Calculations on CoIrSrO6 in P312 with PET-OMat-S (machine-learned potential) yield an elastic constant C44 of 36.26 GPa, a Hill-averaged Poisson ratio of 0.310, a v_L (polycrystal) of 4.994 km/s, a polycrystalline shear wave velocity of 2.619 km/s and a θ_D from elastic constants of 366.4 K.
With MACE-MPA-0 (machine-learned potential), we obtain for Cu3AgCo3 in P63mc an elastic constant C44 of 42.40 GPa and a Hill-averaged Poisson ratio of 0.326.